{"compound": "the gas-phase ion-pair formation e⁻ + MgCpBr → MgBr⁺ + Cp⁻ + e⁻", "method": "ωB97M-V//ωB97X-D3(BJ)", "remark": "not checked against measurements", "thermochemical threshold Eth(0 K) [eV]": 9.37}
{"compound": "dissociative (e,2e) reaction of gas-phase BF3(NH3) leading to neutral BF2(NH3) and the F⁺ ion", "method": "PBE0-D3(BJ)//ωB97X-D3(BJ)", "remark": "not checked against measurements", "thermochemical threshold Eth(0 K) [eV]": 24.57}